At the MACE-MPA-0 (machine-learned potential) level, VInO₃ (vanadium indium oxide) [P6₃/mmc] shows a lowest Γ-point phonon frequency excluding acoustic modes (imaginary reported as negative) of -156.0 1/cm.